Computed values

Q: What does PBEsol+D3(BJ) give for LaGeAl3 in I4mm?
A: The density of electronic states g(E) within roughly 0.2 eV on either side of the Fermi level is 0.349 states/eV per atom.

Q: What does GGA-PBEsol give for Ga6P3As2Sb in P3m1?
A: The elastic tensor component C44 is 34.92 GPa, the Poisson's ratio (Hill) is 0.247, the empirically predicted hardness H_V is 6.508 GPa, the polycrystalline longitudinal sound velocity is 5.134 km/s, the aggregate shear-wave velocity V_S is 2.976 km/s and the elastic Debye temperature θ_D is 349.6 K.

Q: What does r²SCAN give for B20 PtAl in P213 (+1.6% biaxial strain in the (111) plane)?
A: The density of electronic states g(E) within roughly 0.2 eV on either side of the Fermi level is 0.201 states/eV per atom, the total energy per atom referenced to zero strain is 7.217 meV per atom and the average in-plane normal stress (+ tensile, − compressive) is 4.792 GPa.

Q: What does r²SCAN give for TiNbCN in R3m (at p = 7.5 GPa)?
A: The mean atomic volume is 10.2 Å^3/atom.

Task: estimate the r²SCAN+rVV10 result for Mg2LaBiO6 (magnesium lanthanum bismuth oxide) in R-3.
Answer: E_f -2.41 eV per atom

Task: estimate the r²SCAN result for the Ti-Fe-Mo compound TiFeMo in Imma.
Answer: density of electronic states g(E) within roughly 0.2 eV on either side of the Fermi level 0.871 states/eV per atom

Q: What does HSEsol give for 1T-TaSe2?
A: The density of electronic states g(E) within roughly 0.4 eV on either side of the Fermi level is 0.406 states/eV per atom.

Task: estimate the HSE06 result for Ti3Mn in Immm (at 6 GPa) (remark: without LO-TO splitting).
Answer: highest-frequency Γ mode without LO–TO splitting 317 cm-1